First-principles data

* ZrHfSeS$_3$, sheet: DFT-HSE06 (remark: doubtful: it includes the strain energy of another functional's geometry) alloy formation energy referenced to the corresponding HfZrSe$_4$ and HfZrS$_4$ sheets 1.815 meV/atom
* Hf2Zr2Se5S3, sheet: DFT-HSE06 (remark: doubtful: it includes the strain energy of another functional's geometry) alloy formation energy referenced to the corresponding HfZrSe$_4$ and HfZrS$_4$ sheets 2.064 meV/atom